r2SCAN+U predicts that Ba3Fe2PdO9 (P-3m1) has a G of 83.0 GPa, a Young's modulus E of 208 GPa, a Poisson's ratio of 0.25, a theoretical density of 6.73 g/cm³, a bulk modulus under hydrostatic loading of 140 GPa and a universal elastic anisotropy index of 0.26.
r2SCAN predicts that Yb7Ni4Sn13 (P4/m) has a G of 34.7 GPa, a Young's modulus E of 89.0 GPa, a Poisson's ratio of 0.28, a theoretical density of 8.89 g/cm³, a bulk modulus under hydrostatic loading of 68.3 GPa and a universal elastic anisotropy index of 0.11.
r2SCAN predicts that MnInZrSe3 (Cmcm) has a G of 18.4 GPa, a Young's modulus E of 46.5 GPa, a Poisson's ratio of 0.26, a theoretical density of 5.68 g/cm³, a bulk modulus under hydrostatic loading of 29.3 GPa and a universal elastic anisotropy index of 1.9.
r2SCAN+rVV10 predicts that La4PtPTe2 (P2/m) has a G of 27.3 GPa, a Young's modulus E of 71.6 GPa, a Poisson's ratio of 0.31, a theoretical density of 7.00 g/cm³, a bulk modulus under hydrostatic loading of 63.2 GPa and a universal elastic anisotropy index of 0.53.
r2SCAN gives Ba2NiZn4 (I4/mmm) a G of 13.6 GPa, a Young's modulus E of 36.2 GPa, a Poisson's ratio of 0.33, a theoretical density of 5.23 g/cm³, a bulk modulus under hydrostatic loading of 35.7 GPa and a universal elastic anisotropy index of 6.8.
r2SCAN gives Zr4Zn (I4/m) a G of 35.3 GPa, a Young's modulus E of 93.8 GPa, a Poisson's ratio of 0.33, a theoretical density of 6.70 g/cm³, a bulk modulus under hydrostatic loading of 91.4 GPa and a universal elastic anisotropy index of 1.1.
r2SCAN predicts that ScRh2Zn (Fm-3m) has a G of 69.9 GPa, a Young's modulus E of 184 GPa, a Poisson's ratio of 0.32, a theoretical density of 8.88 g/cm³, a bulk modulus under hydrostatic loading of 169 GPa and a universal elastic anisotropy index of 0.15.
r2SCAN predicts that Ni3Cu3Zn2B (P-62m) has a G of 57.7 GPa, a Young's modulus E of 155 GPa, a Poisson's ratio of 0.34, a theoretical density of 8.65 g/cm³, a bulk modulus under hydrostatic loading of 166 GPa and a universal elastic anisotropy index of 0.58.
r2SCAN predicts that MnFeIr2 (P4/mmm) has a G of 131 GPa, a Young's modulus E of 331 GPa, a Poisson's ratio of 0.26, a theoretical density of 15.2 g/cm³, a bulk modulus under hydrostatic loading of 233 GPa and a universal elastic anisotropy index of 0.76.
r2SCAN gives Ta3V8W (P3m1) a G of 79.1 GPa, a Young's modulus E of 212 GPa, a Poisson's ratio of 0.34, a theoretical density of 10.7 g/cm³, a bulk modulus under hydrostatic loading of 220 GPa and a universal elastic anisotropy index of 0.05.
r2SCAN gives Fe4Co3 (R-3m) a G of 107 GPa, a Young's modulus E of 271 GPa, a Poisson's ratio of 0.27, a theoretical density of 8.33 g/cm³, a bulk modulus under hydrostatic loading of 196 GPa and a universal elastic anisotropy index of 0.65.
r2SCAN predicts that Ca3NbO6 (P21/c) has a G of 54.2 GPa, a Young's modulus E of 141 GPa, a Poisson's ratio of 0.30, a theoretical density of 3.87 g/cm³, a bulk modulus under hydrostatic loading of 117 GPa and a universal elastic anisotropy index of 0.27.
r2SCAN gives YMgGa2 (P4/mmm) a G of 53.7 GPa, a Young's modulus E of 127 GPa, a Poisson's ratio of 0.18, a theoretical density of 5.18 g/cm³, a bulk modulus under hydrostatic loading of 65.5 GPa and a universal elastic anisotropy index of 0.12.
r2SCAN+rVV10 gives Ca5YSe6 (C2/m) a G of 40.0 GPa, a Young's modulus E of 97.8 GPa, a Poisson's ratio of 0.22, a theoretical density of 4.19 g/cm³, a bulk modulus under hydrostatic loading of 58.8 GPa and a universal elastic anisotropy index of 0.62.
r2SCAN predicts that U2Rh2In (P4/mbm) has a G of 37.5 GPa, a Young's modulus E of 102 GPa, a Poisson's ratio of 0.36, a theoretical density of 12.6 g/cm³, a bulk modulus under hydrostatic loading of 117 GPa and a universal elastic anisotropy index of 0.13.
r2SCAN predicts that SrYS2 (R-3m) has a G of 48.1 GPa, a Young's modulus E of 119 GPa, a Poisson's ratio of 0.23, a theoretical density of 4.20 g/cm³, a bulk modulus under hydrostatic loading of 73.9 GPa and a universal elastic anisotropy index of 0.95.